| compound | symmetry | case | method | calculated minimum direct band gap [eV] |
|---|---|---|---|---|
| rock salt magnesium sulfide | Fm-3m | +2.25% (111) biaxial strain | PBEsol | 3.233 |